{"compound": "oxygen vacancy with incorporated fluorine near the interface between amorphous HfO2 and the amorphous In2O3 beneath it", "system": "z = 2.4 Å into amorphous In2O3, with z = 0 at interface 1", "method": "HSE", "remark": "one site in one model; a lower structure may be missing; not checked against measurements", "F binding energy relative to interstitial F 5.8 Å into a-In2O3, positive if bound, EF at the VBM of a-In2O3 [eV]": 1.21, "binding energy (positive if bound) relative to interstitial F 5.8 Å into the amorphous In2O3, Fermi level at mid-gap of amorphous In2O3 [eV]": 1.21}